First-principles data

HSE06 predicts that the (001) surface of SrCuSn2 [Cmcm] (6.8 Å film) has a WF of 4.1 eV.

MS0 gives Ru2WTi3 [P4/mmm, no. 123] (remark: doubtful: it includes the strain energy of another functional's geometry) a formation energy of -0.6 eV per atom.

PET-OMat-S (machine-learned potential) predicts that BiCdZnNaKSb [Cm, no. 8] has a cell volume per atom of 31 Å³/atom.

optB88-vdW predicts that neutral interstitial Zr (Zr_{i}) in ordered Hf0.5Zr0.5S0.75Se1.25 [P1, no. 1] (48-atom cell, chemical potentials of the pure elements) (remark: doubtful: it includes the strain energy of another functional's geometry) has a formation energy E_f of -1.6 eV.

r²SCAN+SOC predicts that substitutional Na on the Si site (Na_{Si}) in Mn5Si3-type Y5Si3 (on 1 of 12 sublattice sites) has a D(E) averaged from about 0.4 eV below to about 0.4 eV above EF of 0.661 states/eV per atom.

PBEsol predicts that the neutral Cl vacancy (V_{Cl}) (4-fold site) in Na2KSbCl6 [R3, no. 146] (30-atom simulation cell) has a mean outward NN displacement Δr around the defect of -0.097 Å and a largest displacement magnitude among host-lattice atoms of 1.250 Å.

HSE06 predicts that Al5Ga4Zn [P2/m, no. 10] has a computed energy gap of 0.0 eV.

MACE-MPA-0 (machine-learned potential) gives neutral interstitial S (S_{i}) in MoWNbS6 [P3m1, no. 156] (36-atom cell, chemical potentials of the pure elements) (remark: doubtful: it includes the strain energy of another functional's geometry) a formation energy E_f of 2.9 eV.

r²SCAN+D3(BJ)-ATM gives the ZnAu4LaMg2 (11-20) surface [R-3m, no. 166] (t_film = 4.5 Å) a D(E) averaged from about 0.2 eV below to about 0.2 eV above EF of 0.528 states/eV per atom.

HSE06 gives the neutral Ti vacancy (V_{Ti}) in a sheet of Sn2Ti2ZrSe10 (30-atom simulation cell) (remark: doubtful: the moment doesn't fit the electron count, so bands are partly filled on this k-mesh) a computed largest eigenvalue gap in the neighborhood of the Fermi level of 0.471 eV, a computed HOMO-LUMO energy gap ΔEHL of 0.000 eV, a total spin magnetic moment of the cell of 1 μ_B and a maximum local spin moment of 0.295 μ_B.

SevenNet-0 (machine-learned potential) predicts that a neutral Hf-on-Zn antisite (Hf_{Zn}) in Al4ZnNi2Hf [I4/mmm, no. 139] (32-atom cell, chemical potentials of the pure elements) has a formation energy E_f of 0.2 eV.

r2SCAN gives substitutional Sr on the K site (Sr_{K}) (site 1 of 2) in ZrPbK2Se4 [P2/m, no. 10] (on 1 of 8 sublattice sites) a substitution energy E_sub of -0.6 eV.